DFT results

NaAs4O6Br [C2/m] by r²SCAN+rVV10 -> ρ 4.08 g cm⁻³, E<sub>compound</sub> − E<sub>competing</sub> phases 20 meV atom⁻¹, atomisation energy per atom 4.04 eV atom⁻¹
HfTeSe [Cm] by r²SCAN+rVV10 -> ρ 7.47 g cm⁻³, E<sub>compound</sub> − E<sub>competing</sub> phases 12 meV atom⁻¹, atomisation energy per atom 5.22 eV atom⁻¹